formula  space group  system  functional  result
monoclinic SnCd5SeTe5  Cm  lattice parameters set to SnGe5SeTe5 values  PBEsol  electronic DOS in a window of about ±0.4 eV centered on the Fermi energy 0.276 states/eV per atom
orthorhombic ZrV2C2  Immm  -  PBEsol  formation energy per atom -0.71 eV/atom